Computed values

r2SCAN run on LaAuZn2Sn (I4mm) finished: density of electronic states g(E) within roughly 0.2 eV on either side of the Fermi level = 0.391 states/eV per atom, polarization-averaged intraband plasma energy = 4.900 eV, in-plane Drude plasma frequency = 4.930 eV, Drude ħω_p (c-axis component) = 4.840 eV, direction-averaged resistivity scaling figure of merit (ρ0λ) = 15.39 10⁻¹⁶ Ω m², ab-plane ρ × λ = 14.49 10⁻¹⁶ Ω m²
r2SCAN run on TiOsP (#189) finished: density of electronic states g(E) within roughly 0.2 eV on either side of the Fermi level = 0.669 states/eV per atom
SOGGA run on Sc2PtAg (#123) (remark: doubtful) finished: density of electronic states g(E) within roughly 0.2 eV on either side of the Fermi level = 0.717 states/eV per atom, avg. Fermi velocity vF = 5.115 10⁵ m/s
LAK run on MoAs2 (C2/m), started as C2/m finished: density of electronic states g(E) within roughly 0.2 eV on either side of the Fermi level = 0.296 states/eV per atom
TM run on Ti5Ru (#65), under uniaxial strain of +3% in the [100] direction finished: density of electronic states g(E) within roughly 0.2 eV on either side of the Fermi level = 1.236 states/eV per atom
r2SCAN+SOC run on BaPtZnGa2 (#119) finished: density of electronic states g(E) within roughly 0.2 eV on either side of the Fermi level = 0.549 states/eV per atom
HSE06 run on ordered Cd0.5Zn0.5PbAs2 (#82), at the lattice parameters of CdZnPb2Sb4 finished: density of electronic states g(E) within roughly 0.2 eV on either side of the Fermi level = 0.045 states/eV per atom
vdW-DF-cx run on BaLaIn2 (P4/mmm) finished: density of electronic states g(E) within roughly 0.2 eV on either side of the Fermi level = 0.709 states/eV per atom, avg. Fermi velocity vF = 4.088 10⁵ m/s
r2SCAN+SOC run on Au2Cu2In (#12) finished: density of electronic states g(E) within roughly 0.2 eV on either side of the Fermi level = 0.285 states/eV per atom
BEEF-vdW run on Fe3Al2Si (#123) (remark: doubtful: it relaxed to a cell whose proportions differ from the given one's by over 8%) finished: density of electronic states g(E) within roughly 0.2 eV on either side of the Fermi level = 0.955 states/eV per atom, spin polarisation near the Fermi level = -46.08 %, highest spin moment of any atom = 0.719 μ_B
HSE06+D3(BJ) run on WVS3Se (P3m1), +0.5% biaxial strain in the (0001) plane finished: density of electronic states g(E) within roughly 0.2 eV on either side of the Fermi level = 0.059 states/eV per atom, spin polarisation near the Fermi level = 58.71 %, highest spin moment of any atom = 1.081 μ_B, strain energy per atom = 0.571 meV per atom, avg. in-plane stress (+ = tension) = 0.971 GPa
r2SCAN+rVV10 run on LuCoPO (P4/nmm), +1.5% biaxial strain in the (001) plane, other dimensions held finished: density of electronic states g(E) within roughly 0.2 eV on either side of the Fermi level = 0.213 states/eV per atom, spin polarisation near the Fermi level = 31.87 %, highest spin moment of any atom = 0.575 μ_B, strain energy per atom = 6.415 meV per atom, avg. in-plane stress (+ = tension) = 4.892 GPa
r2SCAN run on Na2CuSnCl6 (R3) finished: density of electronic states g(E) within roughly 0.2 eV on either side of the Fermi level = 0.203 states/eV per atom
BEEF-vdW run on NbB2 (#59) finished: density of electronic states g(E) within roughly 0.2 eV on either side of the Fermi level = 0.600 states/eV per atom
GAM run on Sr2OsGa (#160) finished: density of electronic states g(E) within roughly 0.2 eV on either side of the Fermi level = 0.866 states/eV per atom
TM run on MgLaZn2In (I-4m2) (remark: doubtful: the cell isn't fully relaxed) finished: density of electronic states g(E) within roughly 0.2 eV on either side of the Fermi level = 0.595 states/eV per atom
WC run on La2C (#164) finished: density of electronic states g(E) within roughly 0.2 eV on either side of the Fermi level = 0.771 states/eV per atom, avg. Fermi velocity vF = 3.392 10⁵ m/s
HSE06 run on Y2Pt2Sn (#71) finished: density of electronic states g(E) within roughly 0.2 eV on either side of the Fermi level = 0.421 states/eV per atom
PBEsol run on TiNbZn2 (#123) finished: density of electronic states g(E) within roughly 0.2 eV on either side of the Fermi level = 0.699 states/eV per atom, avg. Fermi velocity vF = 3.918 10⁵ m/s, Hill shear modulus = 62.48 GPa, E_Hill = 163.5 GPa, elastic stiffness c11 = 202.5 GPa, elastic stiffness c12 = 106.6 GPa
MS-B86bl run on Y3GaSe2 (#71), under biaxial strain of +2% in the (001) plane, other dimensions fixed finished: density of electronic states g(E) within roughly 0.2 eV on either side of the Fermi level = 0.229 states/eV per atom
HSE06 run on TiNiSi4 (#166), uniaxial ε_[11-20] = +1.5%, ε⊥ = 0 finished: density of electronic states g(E) within roughly 0.2 eV on either side of the Fermi level = 0.268 states/eV per atom, strain energy per atom = 2.302 meV per atom, applied uniaxial stress (σ > 0 for tension) = 3.387 GPa
r2SCAN run on Nb4C3 (#12) finished: density of electronic states g(E) within roughly 0.2 eV on either side of the Fermi level = 0.386 states/eV per atom
AM05 run on TaTiGe2Si2 (#38) finished: density of electronic states g(E) within roughly 0.2 eV on either side of the Fermi level = 0.510 states/eV per atom
r2SCAN-L run on beta-AuSe (C2/m), +1.5% uniaxial strain along [001], other dimensions held finished: density of electronic states g(E) within roughly 0.2 eV on either side of the Fermi level = 0.054 states/eV per atom